bare Mo(110), MoO2Cl2 adsorbed on a full inhibitor layer of hexanethiol (bound by HexSH → C6H13* + S* + ½ H2; 2.6 per nm²), less one molecule per cell,, 1.54 nm² cell by r2SCAN+rVV10 (remark: the inhibitors move aside, over an unknown barrier) -> shortest O–Mo distance between the molecule and the surface (O in the molecule, Mo in the surface) 2.02 angstrom, minimum adsorbate–surface Mo–Mo distance 2.42 angstrom, height of the precursor Mo atom above the topmost heavy atom of the undisturbed layer -4.1 angstrom, Bader charge of the adsorbate -1.89 e